DFT results

With r2SCAN, we obtain for substitutional silver on the manganese site in MnFePd3Ni3 (P4mm) (1 in 4) (remark: doubtful: it includes the strain energy of another functional's geometry) a substitution energy of 1.48 eV. Calculations on substitutional molybdenum on the zinc site in chalcopyrite zinc germanium diphosphide (1 in 8) with MACE-MPA-0 (machine-learned potential) yield a substitution energy of 1.60 eV. Calculations on substitutional palladium on the copper site in YScAgCu (P4mm) (1 in 8) with PBEsol yield a substitution energy of -1.28 eV. With PET-OMat-S (machine-learned potential), we obtain for substitutional indium on the silicon site in BeAg2SiTe4 (I-4) (1 in 4) a substitution energy of -0.57 eV. Calculations on substitutional chlorine on the sulfur site (site 1 of 6) in Cd7HgS6Te2 (P3m1) (1 in 18) with HSE06 (remark: doubtful: it includes the strain energy of another functional's geometry) yield a substitution energy of 0.59 eV. With MACE-MPA-0 (machine-learned potential), we obtain for substitutional hafnium on the barium site (20-fold site) in BaPt3 (C2/m) (1 in 9) a substitution energy of 1.04 eV. With rev-vdW-DF2, we obtain for Nb substituting for Hf (site 1 of 2) in Hf2ZrTaS8 (P2/m) (1 in 4) (remark: doubtful: it includes the strain energy of another functional's geometry) a substitution energy of 1.89 eV. Calculations on substitutional potassium on the rubidium site (site 1 of 2) in Rb2Mo3As3 (P-6m2) (1 in 8) with PBEsol yield a substitution energy of 0.08 eV. With HSE06, we obtain for substitutional bismuth on the selenium site in CuAlSeTe (I212121) (1 in 8) (remark: doubtful: it includes the strain energy of another functional's geometry) a substitution energy of 2.73 eV. With PET-OMat-S (machine-learned potential), we obtain for substitutional tin on the bismuth site in Ag4BiSb (F-43m) (1 in 4) a substitution energy of 0.00 eV. Calculations on Ni substituting for Rh (site 2 of 2) in VRh6Al (P4/mmm) (1 in 24) with AM05 (remark: doubtful: it includes the strain energy of another functional's geometry) yield a substitution energy of 0.15 eV. Calculations on substitutional scandium on the molybdenum site in molybdenum mononitride (MoN) (P3m1) (1 in 18) with PBEsol yield a substitution energy of -3.40 eV. With LDA, we obtain for substitutional tellurium on the molybdenum site in ε-molybdic oxide (1 in 8) (remark: doubtful: it includes the strain energy of another functional's geometry) a substitution energy of 5.45 eV. Calculations on Te substituting for I in NaH4O2I (P-1) (1 in 6) with optB86b-vdW (remark: doubtful: it includes the strain energy of another functional's geometry) yield a substitution energy of 2.74 eV. With PBEsol, we obtain for substitutional zirconium on the hafnium site (6-fold site) in Ti2Ni-type Hf2Rh (1 in 16) a substitution energy of 0.09 eV. Calculations on substitutional titanium on the nickel site in CsCl-type nickel monoaluminide (1 in 16) with PET-OMat-S (machine-learned potential) yield a substitution energy of 1.62 eV. Calculations on substitutional nitrogen on the boron site in YRh3B2 (P6/mmm) (1 in 12) with r²SCAN-L (remark: doubtful: it includes the strain energy of another functional's geometry) yield a substitution energy of 2.04 eV. With PET-OMat-S (machine-learned potential), we obtain for Ca substituting for Pt in Pt2Si (I4/mmm) (1 in 16) (remark: doubtful) a substitution energy of 1.64 eV. With MACE-MPA-0 (machine-learned potential), we obtain for substitutional iridium on the copper site in Cu2Al3 (P-3m1) (1 in 12) a substitution energy of -2.28 eV. Calculations on substitutional nitrogen on the oxygen site in MgCdZn2O4 (I-4) (1 in 16) with r²SCAN+D3(BJ)-ATM (remark: doubtful: it includes the strain energy of another functional's geometry) yield a substitution energy of 4.93 eV. Calculations on Ir substituting for Au (next to 10 Au and 2 Sn) in Au5Sn (R32) (1 in 20) with r2SCAN (remark: doubtful) yield a substitution energy of 1.04 eV. Calculations on substitutional gold on the platinum site in PtPd2Ge4 (R-3m) (1 in 4) with r2SCAN yield a substitution energy of 1.11 eV. With r2SCAN, we obtain for substitutional tungsten on the titanium site (12-fold site) in Ti6MnP2 (P31m) (1 in 18) a substitution energy of 0.41 eV. With PET-MAD-S 1.6 (machine-learned potential), we obtain for substitutional carbon on the boron site (9-fold site) in V2MoB4 (Immm) (1 in 20) a substitution energy of 1.55 eV. Calculations on substitutional bismuth on the mercury site in CdHgSTe (I212121) (1 in 8) with PET-OMat-S (machine-learned potential) yield a substitution energy of 0.33 eV. Calculations on substitutional lead on the indium site in In2MnTeO8 (Cmmm) (1 in 4) with r²SCAN+rVV10 yield a substitution energy of 2.19 eV. With r²SCAN+rVV10+SOC, we obtain for Pt substituting for Al (next to 2 Co and 6 Ru) in Ru2CoAl3 (Fmmm) (1 in 12) (remark: doubtful) a substitution energy of 1.75 eV. With BEEF-vdW, we obtain for substitutional germanium on the silicon site (site 2 of 3) in La2Pt3NiSi4 (C222) (1 in 12) (remark: doubtful: it includes the strain energy of another functional's geometry) a substitution energy of 0.45 eV. Calculations on substitutional copper on the germanium site in scheelite-type hafnium germanate (1 in 4) with r2SCAN yield a substitution energy of 6.28 eV. Calculations on substitutional aluminum on the iron site (next to 4 Fe, 2 Pd and 6 Pt) in Fe5Pt4Pd (P2/m) (1 in 20) with r2SCAN (remark: doubtful) yield a substitution energy of -1.72 eV. With HSE06+D3(BJ), we obtain for substitutional tantalum on the selenium site in 2H β-gallium monoselenide (1 in 16) (remark: doubtful: it includes the strain energy of another functional's geometry) a substitution energy of 5.72 eV. Calculations on substitutional gold on the copper site (next to 2 Al, 6 Cu, 2 Nb and 2 Ta) in TaNbCu3Al3 (P4mm) (1 in 12) with HSE06 yield a substitution energy of -0.26 eV.